Computed values

Task: estimate the r2SCAN meta-GGA result for tetragonal Hf2ZrAl (P4/mmm).
Answer: interband ε_2 at 3 eV 14 and interband ε_2 at 5 eV 7.3

Q: What does r2SCAN meta-GGA give for orthorhombic DyCd3 (Cmcm)?
A: The interband ε_2 at 0.5 eV is 62, the interband ε_2 at 0.75 eV is 46, the interband ε_2 at 1 eV is 32, the interband ε_2 at 1.25 eV is 30, the interband ε_2 at 1.5 eV is 23 and the interband ε_2 at 2 eV is 15.

Q: What does r2SCAN meta-GGA give for monoclinic Pd2Pt2Cu3 (C2/m)?
A: The interband ε_2 at 3 eV is 11 and the interband ε_2 at 5 eV is 4.9.

Q: What does r2SCAN meta-GGA give for orthorhombic BaCa2Zn2 (Cmmm)?
A: The interband ε_2 at 3 eV is 3.9 and the interband ε_2 at 5 eV is 2.8.